formula, space group, case, method, Bader charge of the C atom (defect charge -2) [e]
monoclinic ZrO2, P21/c, interstitial C, r²SCAN, -0.85